Calculated properties

With PET-OMat-S (machine-learned potential), we obtain for tetragonal NiIr2Si6(100) (I4/mmm) (slab thickness = 3.9 Å) a surface energy σ of 1.24 J/m².

Calculations on neutral H at an interstitial site (H_i) in monoclinic Zn12Sc (C2/m) (supercell of 26 atoms) with GGA-PBEsol yield a maximum host-atom displacement of 0.280 Å.

Calculations on Al substituting for Sn (12-fold site) in Ca3Rh4Sn13 (Pm-3n) (1 in 26) with r²SCAN yield a lattice parameter a of 9.745 Å, an average distance from the impurity site to the 12 nearest atoms of 3.292 Å and a relative change in volume per atom of -0.381 %.

With GGA-PBEsol, we obtain for orthorhombic Hf2CN(010) (Pmmn) (slab thickness = 9.2 Å) a density of states N(E) averaged over approximately E_F ± 0.2 eV of 0.123 states/eV per atom.